r²SCAN run on Fe6CN [R-3, #148] finished: states at the Fermi level = 0.68 per eV per atom
r²SCAN run on Zn2Ir2Th [P4/mmm, #123] finished: states at the Fermi level = 0.38 per eV per atom
r²SCAN run on Al10Ir2Ca [Cmcm, #63] finished: states at the Fermi level = 0.15 per eV per atom
r²SCAN run on Sn3Ca2Sr5N2 [Cmmm, #65] finished: states at the Fermi level = 0.097 per eV per atom